Computed values

| Compound | Symmetry | Theory | Result | expt. |
|---|---|---|---|---|
| cubic Rb3Bi | - | r²SCAN+rVV10 | density 4.40 g/cm³; energy relative to the most stable decomposition products -97 meV/atom; cohesive energy 1.74 eV atom⁻¹ | density 4.27 g/cm³ (cubic, X-ray density) |
| SrMg2As2 | P-3m1 | r2SCAN | density 3.79 g/cm³; energy relative to the most stable decomposition products -125 meV/atom; cohesive energy 3.35 eV atom⁻¹ | - |
| Ta2Nb5W5 | C2/m | r2SCAN | density 14.21 g/cm³; energy relative to the most stable decomposition products 34 meV/atom; cohesive energy 7.35 eV atom⁻¹; electronic density of states at the Fermi level N(E_F) 0.82 per eV per atom | - |
| CaCd2O3 | Cmcm | r2SCAN | density 5.55 g/cm³; energy relative to the most stable decomposition products 69 meV/atom; cohesive energy 3.97 eV atom⁻¹ | - |
| infinite-layer NdNiO2 | - | r2SCAN | density 7.76 g/cm³; energy relative to the most stable decomposition products 167 meV/atom; electronic density of states at the Fermi level N(E_F) 0.16 per eV per atom | - |
| Pr3GeN | Pm-3m | r²SCAN+rVV10 | density 6.93 g/cm³; energy relative to the most stable decomposition products 101 meV/atom; electronic density of states at the Fermi level N(E_F) 0.54 per eV per atom | - |
| ordered Mg0.2Zn0.8O | P3m1 | r2SCAN | density 5.14 g/cm³; energy relative to the most stable decomposition products 22 meV/atom; cohesive energy 4.06 eV atom⁻¹ | - |
| Hf2Te | C2/m | vdW-DF-cx | density 11.52 g/cm³; energy relative to the most stable decomposition products -6 meV/atom; electronic density of states at the Fermi level N(E_F) 0.52 per eV per atom | - |
| Hf3C2As | P6_3/mmc | r²SCAN+rVV10 | density 12.06 g/cm³; energy relative to the most stable decomposition products -3 meV/atom; cohesive energy 7.61 eV atom⁻¹; electronic density of states at the Fermi level N(E_F) 0.29 per eV per atom | - |
| La3HfSb5 | P6_3/mcm | r2SCAN | density 7.72 g/cm³; energy relative to the most stable decomposition products -17 meV/atom; cohesive energy 4.63 eV atom⁻¹; electronic density of states at the Fermi level N(E_F) 0.30 per eV per atom | - |
| YCrTeO6 | P-31c | r²SCAN+U | density 5.48 g/cm³; energy relative to the most stable decomposition products -15 meV/atom | - |
| MoAl5 | R-3c | r2SCAN | density 4.22 g/cm³; energy relative to the most stable decomposition products 8 meV/atom; cohesive energy 4.19 eV atom⁻¹; electronic density of states at the Fermi level N(E_F) 0.23 per eV per atom | MoAl5 (phase not stated): density 3.981 g/cm³ (X-ray) |
| painite (CaAl9ZrO15(BO3)) | - | r2SCAN | density 4.01 g/cm³; energy relative to the most stable decomposition products -11 meV/atom; cohesive energy 6.57 eV atom⁻¹ | density 4.01 g/cm³ (painite, from specific gravity) |
| SrV2O6 | Pnma | r2SCAN | density 4.22 g/cm³; energy relative to the most stable decomposition products -3 meV/atom; cohesive energy 5.95 eV atom⁻¹ | - |
| Ti3Se4 | C2/m | r2SCAN | density 5.41 g/cm³; energy relative to the most stable decomposition products 11 meV/atom; cohesive energy 4.81 eV atom⁻¹; electronic density of states at the Fermi level N(E_F) 0.41 per eV per atom | - |
| K2Ba2Pt | R-3m | r2SCAN | density 3.19 g/cm³; energy relative to the most stable decomposition products 4 meV/atom; cohesive energy 2.72 eV atom⁻¹; electronic density of states at the Fermi level N(E_F) 0.63 per eV per atom | - |